r²SCAN+rVV10 gives a surface Hf atom (bonded to 6 O, and to Cl of the adsorbate; 3.9 Å below the adsorbate-free surface's top heavy atom) beside intact adsorbed TiCl4 on F/a-HfO₂ at 6.7 F atoms nm⁻² (adsorbate coverage of 0.84 per nm²) (remark: one small patch, and a learned potential made the glass; the surface is metastable, as it has a lower form; a bond of the surface opens) a shortest Hf–O bond of 2.06 Å, a maximum Hf–O bond length of 2.31 Å and a surface–adsorbate Hf–Cl bond length of 2.62 Å.